First-principles data

compound	symmetry	case	experiment	functional	remark	result
GaCd2CuS4	I-4, No. 82	-	-	LDA	without LO-TO splitting	highest-frequency Γ mode without LO–TO splitting 355 cm-1
AuAgN4Te2	P-1, No. 2	under uniaxial strain of -0.75% in the [010] direction	-	r2SCAN+D3(BJ)	-	E_strained − E_unstrained 0.063 meV atom⁻¹; σ_uniaxial (tensile > 0) -0.059 GPa
Al3BNP3	Cm	at 2 GPa	-	DD-r2SCANH	-	calculated minimum vertical band gap 1.134 eV
rutile MgF2	P42/mnm	started as Pnnm	thermal conductivity = 14.6 W/(m K) (Kodak Irtran 1), thermal conductivity = 21 W/(m K) (single crystal, in the basal plane), thermal conductivity = 0.21 W/(cm K) (single crystal, along c, at 273 or 293 K)	r2SCAN	-	min. optical phonon freq. at Γ (imag. as negative) 84.59 cm-1; Tr(κL)/3 at 300 K 23.51 W/m·K; phonon thermal conductivity κph in the plane normal to c at 300 K 19.55 W/m·K; phonon thermal conductivity along the c-axis at 300 K 31.42 W/m·K; mean phonon thermal conductivity κph at 300 K, excluding phonon-isotope scattering 23.89 W/m·K
Ag3LiCs2F6	C2, No. 5	-	-	PBEsol	-	cell volume per atom 17.3 Å^3/atom
SnMg	Pm-3m, No. 221	-	-	PBEsol	-	density of states within about 0.2 eV of the Fermi energy 0.480 states/eV per atom; directionally averaged bare plasma frequency 10.36 eV; product of resistivity and electron mean free path, averaged over directions 6.787 10⁻¹⁶ Ω m²
Al8P7As	P3m1, No. 156	in the Ga8P7As lattice	-	r2SCAN	-	average distance from each atom to its closest neighbor 2.367 Å; ⟨dNN⟩ (Al site, 4-fold coordination) 2.372 Å
InBi3S6	R3m, No. 160	under biaxial strain of +3% in the (0001) plane	-	LDA	-	calculated minimum vertical band gap 0.336 eV
Al3BN2Sb2	Cm, No. 8	-	-	r2SCAN	without LO-TO splitting	highest-frequency Γ mode without LO–TO splitting 783 cm-1
ZnHgMg2Te4	P3m1, No. 156	-	-	DD-PBE0	-	calculated minimum vertical band gap 1.464 eV
Mn4Ce4SiGe3	I4mm, No. 107	at 5 GPa	-	r2SCAN	-	density of states within about 0.4 eV of the Fermi energy 1.614 states/eV per atom
Ga3N2Sb	Cm	-	-	r2SCAN+SOC	doubtful	density of states within about 0.4 eV of the Fermi energy 0.143 states/eV per atom